First-principles data

With r2SCAN meta-GGA, we obtain for an O atom (of a hydroxyl; neighbours Ga at 1.93 Å (which has 4 O), Zn at 2.00 Å (4 O), Ga at 2.29 Å (5 O); H at 0.968 Å; 0.97 Å from the defect) at interstitial H (charge +1; as a hydroxyl; nearest metals Ga at 2.5 Å, Zn at 2.5 Å, Ga at 2.7 Å, Ga at 3.4 Å and In at 3.4 Å) in amorphous InGaZnO4 (cooled at 270 K/ps) (remark: not checked against measurements; a learned potential made the glass; without the cell's charged background, about 0.2 eV higher per unit of positive charge; with the core hole its sign may differ) an initial-state O 1s binding-energy shift (relative to its element's mean in the defect-free film) of 1.40 eV and an initial-state O 1s binding-energy shift (relative to the same atom without the defect) of 1.99 eV.